compound & symmetry & theory & remark & formation energy from the elements [eV atom⁻¹] \\
\hline
Li4GaBr5 & I4/m, #87 & LAK & doubtful: it includes the strain energy of another functional's geometry & -1.58 \\
CrSnO4 & P213, #198 & PBEsol & - & -1.68 \\
CsYIn2Br6 & R3 & LDA & doubtful: it relaxed to a cell whose proportions differ from the given one's by over 8% & -1.74 \\
W2NbCN2 & Imm2, #44 & r2SCAN & - & -0.48 \\
MgInZr8Cu2 & I4/mmm, #139 & LDA & - & -0.16 \\
ZrInSeS & R3m, #160 & vdW-DF & doubtful: it includes the strain energy of another functional's geometry & -1.20 \\
Na2CN2 & C2/m & HSE06 & - & -0.49 \\
CaCuSn & P4/nmm, #129 & PBEsol & - & -0.46 \\
YPdAgGe2 & I-4m2 & HSE06 & - & -0.68 \\
Lu3ScS4F4 & I4mm, #107 & SevenNet-0+D3(BJ) (machine-learned potential) & - & -3.03 \\
Y4Al3GaO12 & P-1, #2 & LDA & - & -3.57 \\
AgPbInS3 & Cm, #8 & MS2 & doubtful: it includes the strain energy of another functional's geometry & -0.38 \\
Al3AsSb2 & Imm2 & PBEsol & - & -0.20 \\
Ti5C2N3 & P-6m2, #187 & PET-OMat-S (machine-learned potential) & - & -0.95 \\
WRuCoNi & Pmmm, #47 & OFR2 & doubtful: it includes the strain energy of another functional's geometry & -0.03 \\
Cs4AuCuAs2 & C2/m, #12 & LDA & doubtful: it includes the strain energy of another functional's geometry & -0.42 \\
RbCdClBr2 & P21/m, #11 & PET-OMAD-S (machine-learned potential) & - & -1.38 \\
Rb2SrMgBi2 & P-4m2, #115 & r2SCAN & - & -0.72 \\
TiZr2V & F-43m, #216 & MACE-MPA-0 (machine-learned potential) & - & 0.19 \\
CaGaAsO & P63mc, #186 & SevenNet-0 (machine-learned potential) & - & -1.57 \\
Be2MgCdSe4 & I-4, #82 & r2SCAN & - & -0.99 \\
Li2SiS3 & Cc, #9 & HSE06 & - & -1.17 \\
Zn4Si & I-42m, #121 & r2SCAN+D3(BJ) & - & 0.32 \\
LaBiO2Te & I4mm, #107 & r2SCAN & - & -2.11 \\